{"formula": "N2O on hydroxylated rutile SnO2 (110) with 4.7 on-top OH and 4.7 bridging OH groups per nm²", "case": "molecularly adsorbed at 0.78 per nm²", "xc": "ωB97M-V//r²SCAN+rVV10", "remark": "not checked against measurements; depends on the slab's thickness", "adsorbate binding energy Eb (more negative = stronger binding) [eV]": -0.30}
{"formula": "W", "sg": "#229", "case": "periodically ordered alloy containing 1 Si_W per 16 W lattice sites, uncharged W15Si ordered cell, symmetry Pm-3m", "xc": "r2SCAN", "average lattice parameter a referred to the host unit cell [Å]": 3.151}
{"formula": "SiH2I2* → SiHI2* + H* on Si-terminated C54-TiSi2(111) with preadsorbed CH3 at 10.3 nm⁻²", "case": "slab area 1.36 × 10⁻¹⁴ cm² per cell", "xc": "harmonic transition-state theory on r²SCAN+rVV10//rev-vdW-DF2", "remark": "the same calculation in rev-vdW-DF2 missed its lab check on clean surfaces' barriers; the surface itself rearranges; the layer rearranges into a lower form than its reference; the layer has a lower arrangement that the search missed; counts from the reactant's rearranged layer; may include a further rebuilding of the surface; the barrier may be too low, as DFT didn't follow the whole path", "log10 of the forward rate coefficient in s⁻¹ at 200 °C": -2.8, "log10 of the forward rate coefficient in s⁻¹ at 300 °C": -0.1, "log10 of the forward rate coefficient in s⁻¹ at 400 °C": 1.8}
{"formula": "N2* → 2 N* on NH-precovered Ir(111) (7.8 NH/nm²)", "case": "slab area 1.03 × 10⁻¹⁴ cm² per cell", "xc": "optB88-vdW//rev-vdW-DF2", "remark": "the same calculation in rev-vdW-DF2 missed its lab check on clean surfaces' barriers; the layer has a lower arrangement that the search missed; the layer rearranges into a higher form than its reference, and a lower one may exist", "Ea,rev (from separately adsorbed products) [eV]": 1.85, "transition-state energy referenced to the vapor-phase reactant [eV]": 3.22, "TS energy shift, covered minus clean surface, gas-referenced [eV]": 1.28}
{"formula": "alpha-quartz O2Si", "case": "C–N complex (CO–NO), most favourable atomic arrangement for each defect charge", "xc": "DD-r²SCAN", "remark": "depends on the cell's size; not checked against measurements", "relaxation volume in charge state 0 [Å^3]": -16.4}
{"formula": "atomic Cl adsorbed on 4H-SiC(0001), with one H on each top Si atom", "case": "coverage 1.02 per nm², reacted: HCl (with H from the surface, unbound)", "xc": "rev-vdW-DF2//r²SCAN+rVV10", "remark": "not checked against measurements", "reactive adsorption energy (against half a free Cl2 molecule) [eV]": 0.47}
{"formula": "amorphous ternary oxide containing indium and zinc in a mole ratio of 5 to 1", "case": "In atom (bonded to 6 O at 2.16 to 2.32 Å), non-defective cell, melt-quench realization 5", "xc": "HSE06 on r²SCAN geometries", "remark": "such values missed their lab check, which had only other elements; a learned potential made the glass; the sign means little, as η is near 1", "¹¹⁵In NQCC (C_Q) [MHz]": -131}
{"formula": "Ge", "sg": "#227", "case": "periodically ordered alloy containing 1 Se_Ge per 16 Ge lattice sites, F-43m Ge15Se cell, zero net charge, [111] tensile loading, transverse and shear stresses relaxed", "xc": "r2SCAN", "[1-10] lateral strain at a longitudinal tensile strain of 15% [%]": -2.3, "[1-10] lateral strain at a longitudinal tensile strain of 16.2% [%]": -2.4, "[1-10] lateral strain at a longitudinal tensile strain of 17.5% [%]": -2.5, "[1-10] lateral strain at a longitudinal tensile strain of 20% [%]": -2.6, "[1-10] lateral strain at a longitudinal tensile strain of 22.5% [%]": -2.7}
{"formula": "hydroxylated wurtzite ZnO(0001) with a bridging OH density of 5.6 × 10¹⁴ cm⁻²", "case": "surface Zn atom (bonded to 3 O, and to O of the adsorbate; 1.3 Å below the adsorbate-free surface's top heavy atom) beside intact adsorbed H2O, adsorbed at a surface density of 0.92 × 10¹⁴ per cm²", "xc": "r²SCAN ΔSCF on r²SCAN+rVV10 geometries", "remark": "the slab has an unscreened polarization field; a bond of the surface opens", "screening component of the substrate-referenced zinc 2p3/2 binding-energy shift [eV]": 0.26}
{"formula": "reaction HCl* → Cl* + H* on Al/Cu-terminated θ-CuAl2(101)", "xc": "RPBE//rev-vdW-DF2", "energy barrier for the surface reaction from the adsorbed initial state [eV]": 0.17, "transition-state energy referenced to the vapor-phase reactant [eV]": 0.19}
{"formula": "amorphous InGaZnO4 bearing 6.9 OH groups per square nanometer", "case": "N atom (in C4H12N2Sn; bonded to 2 C and Sn; one of 2 alike) of the adsorbed product of the step O-H* + O-Sn(NMe2)3* → (O)2Sn(NMe2)2* + HNMe2 (earlier: Sn(NMe2)4 binds at O-H and loses NMe2 as HNMe2), adsorbed at a surface density of 0.86 × 10¹⁴ per cm²", "xc": "r²SCAN+rVV10", "remark": "one small patch, and a learned potential made the glass; the surface is metastable, as it has a lower form; the product may have lower forms", "d(N–C) [Å]": 1.45, "d(N–Sn) [Å]": 2.03, "vertical distance above the highest heavy atom of the adsorbate-free surface [Å]": 2.3}
{"formula": "nitrogen vacancy with an added fluorine atom near the interface of Si3N4 deposited on the polar faces of GaN", "case": "distance from interface 1 1.4 Å, within GaN, (0001) Ga-face in contact with Si3N4", "xc": "r2SCAN", "remark": "one site in one model; the same calculation in HSE06 missed its lab check", "Fermi level position above the GaN VBM where the stable charge state changes between +2 and 0 [eV]": 2.04}
{"formula": "fluorine incorporated in place of oxygen in an amorphous Ga-Zn-O network (Ga-to-Zn ratio of 1 to 5)", "case": "site: O, original coordination: 2 Ga (1.80, 1.82 Å) + 1 Zn (1.96 Å), Fermi level: CBM, reference states: ½F2 and ½O2", "xc": "HSE06 (relaxed in HSE06)", "remark": "a learned potential made the glass; not checked against measurements; one site in one model; includes a lasting rearrangement of the glass", "energy required to form the defect in charge state +1 [eV]": -0.82}
{"formula": "ScF3(100) surface at a six-coordinate site", "case": "reaction Sc* + pyridine(g) → Sc(py)* (py = pyridine) at a top Sc atom (originally bonded to 6 F), periodic surface cell, 1.62 nm² in area", "xc": "rev-vdW-DF2//r²SCAN+rVV10", "remark": "not checked against measurements; a state may be metastable", "reaction energy of the ligand uptake step [eV]": -1.22}
{"formula": "surface reaction SiH2I(a) → SiHI(a) + H(a) on the Si termination of HfSi(210) (unit cell axes b < c < a)", "xc": "harmonic transition-state theory on RPBE//rev-vdW-DF2", "remark": "the barrier may be far too high, as the path may not begin at the reactant's lowest pose", "log10 of the forward rate coefficient in s⁻¹ at 200 °C": 8.8, "log10 of the forward rate coefficient in s⁻¹ at 300 °C": 9.5, "log10 of the forward rate coefficient in s⁻¹ at 400 °C": 10.1, "300 °C reverse rate constant per site at unit coverages, log10(k/s⁻¹)": 11.0}
{"formula": "aqueous cleavage of the Si-O bond of Si(CH3)(OH)2-OSiH3 (a cluster model of a low-k organosilicate) by water (helped by acetic acid)", "case": "3 additional explicit H₂O, etchant at 1 mol L⁻¹, associative reaction path", "xc": "ωB97M-V/SMD//B3LYP-D4", "remark": "this method missed its lab check", "gas-phase electronic term ΔE‡_gas of the Gibbs energy of activation at 25 °C [kJ/mol]": 20.0, "continuum solvation term of the activation Gibbs energy ΔG‡ at 25 °C [kJ/mol]": 17.6, "zero-point vibrational energy (ZPVE) contribution to the Gibbs energy of activation at 25 °C [kJ/mol]": -1.7, "finite-temperature enthalpy correction to the Gibbs free energy barrier (without ZPVE) at 25 °C [kJ/mol]": -4.0, "entropy correction (-TΔS) to the Gibbs activation energy at 25 °C [kJ/mol]": 62.8}